Simulation summary

| crystal | symmetry | case | functional | remark | result |
|---|---|---|---|---|---|
| VCo2B4 | Immm | (112) surface, no spin | r²SCAN | - | WF 5.04 eV |
| (2 1 1) CuNi₂O₄ surface | I4₁/amd, no. 141 | - | r²SCAN | - | surface energy per unit area 1.26 J/m^2 |
| (112̄0) ordered HgSe₀.₂S₀.₈ surface | R3m, no. 160 | - | r²SCAN | - | surface energy per unit area 0.23 J/m^2 |
| (1 1 0) PdSnS surface | P2₁3, no. 198 | - | r²SCAN | - | surface energy per unit area 0.90 J/m^2 |
| ZrTa₂C | Cmmm, no. 65 | sulfur in an interstitial position | r²SCAN | - | net spin moment change of the simulation cell after inserting one sulfur atom 0.00 μB |
| HfMoSi | Pnma | - | r²SCAN | - | formation energy of the most stable exchange antisite pair 1.50 eV |
| NiTeO₄ | P2₁/c, no. 14 | - | r2SCAN+U | - | largest atomic magnetic moment 1.71 μB; net magnetization 0.00 T; magnetic energy difference ΔE = E_other − EFM (lowest-energy other order) -16 meV per magnetic atom |
| ZrCuSi | Pnma | (112) surface | r²SCAN | - | surface energy per unit area 1.98 J/m^2 |
| (1 0 1) VMo surface | Cmmm, no. 65 | - | r²SCAN | - | WF 4.02 eV |
| Ra₂BiFeS₅ | Pnma, no. 62 | - | r2SCAN+rVV10 | - | elastic shear modulus 19 GPa; Young modulus 48 GPa |
| (213̄0) BiInO₂ surface | P6₃/mmc, no. 194 | - | r²SCAN | - | WF 3.79 eV |
| TlY₄N₃ | P6₃/mmc, no. 194 | - | r²SCAN | - | crystal elongation from the Wulff construction 1.11; flatness of the Wulff construction 1; area-averaged γ of the equilibrium crystal shape (ECS) 1.45 J/m^2; 5 nm particle formation energy -1.375 eV/atom; sphericity of the equilibrium crystal shape 0.95; {0001} Wulff area fraction 9.9 % |
| Ba₅OS₄ | I4, no. 79 | - | r²SCAN | - | total magnetic moment per atom 0.00 Bohr magnetons per atom |
| LaNb₇O₁₂ | P2₁/c, no. 14 | nickel in an interstitial position | the study of a defect (r2SCAN, against HSE06's band edges) | - | energy of formation of the defect with the Fermi energy at the gap centre, in the growth limit that favours it 2.22 eV; interstitial E_f at EF = Eg/2 (elemental chemical potential) 2.14 eV |
| Cu₂HfSe₃ | C2/m, no. 12 | - | r2SCAN+rVV10 | - | total magnetic moment per atom 0.00 Bohr magnetons per atom |
| Rb₃PdNb₄(PO₄)₈ | P1, no. 1 | - | HSE06 | the magnetic order is undecided | largest atomic magnetic moment 0.78 μB; net magnetization 0.01 T |
| Lu₂Hf₂O₇ | C2/m, no. 12 | neutral oxygen vacancy, O-rich | r²SCAN | - | formation energy E_f 6.52 eV |
| ordered Sb₂Se₂.₂₅S₀.₇₅ | P1̄, no. 2 | antimony-site palladium | the study of a defect (r2SCAN+rVV10, against HSE06's band edges) | - | energy of formation of the defect with the Fermi energy at the gap centre, in the growth limit that favours it 0.68 eV |
| CrGe₂ | P6₂22, no. 180 | - | PBEsol | - | elastic shear modulus 110 GPa; Young modulus 268 GPa |
| (1 1 2) ZrTa₂B₄ surface | Immm, no. 71 | - | RPBE | - | H adsorption energy (RPBE) -0.66 eV; OH adsorption energy using the revised PBE functional of Hammer, Hansen and Nørskov -1.26 eV; difference in adsorption energy (H minus OH) calculated with the RPBE functional 0.60 eV |
| (0 0 1) Y₄ThN₅ surface | I4/m, no. 87 | - | r2SCAN+rVV10 | - | WF 1.70 eV |
| (3 3 1) rock-salt HgPo surface | - | - | r²SCAN | - | surface energy per unit area 0.22 J/m^2 |
| RbTbO₂ | R3̄m, no. 166 | - | r²SCAN | 4f moments left out | total magnetic moment per atom 0.00 Bohr magnetons per atom |
| Pt7ZnGe2 | I4/mmm | - | r²SCAN | - | V/N 15.9 Å³ per atom |